DFT results

Q: What does r2SCAN+rVV10 give for the etch step (*O)3Si(OH) + HCl(g) + H2O(g) → (*O)3SiCl + H2O(g) + H2O(g) (HCl replacing OH, with H2O as the proton's relay) on α-cristobalite SiO2(101) with 4.9 ≡Si-OH per nm² (one OH per surface Si bearing it) (periodic surface cell, 1.63 nm² in area)?
A: The bond length of the newly formed Si–Cl bond in the product state is 2.04 angstrom.

Q: What does r2SCAN+rVV10 give for the etch step (*Si)2(*SiH)Si(NH2) + HCl(g) → (*Si)2(*SiH)SiCl + NH3(g) (HCl replacing NH2) on dimerized Si(100)-(2×1) with one NH2 at the same end of every dimer in the row and one H at the opposite end (simulation box with 1.18 nm² in-plane area)?
A: The d(Si–Cl) of the new bond in the product is 2.11 angstrom.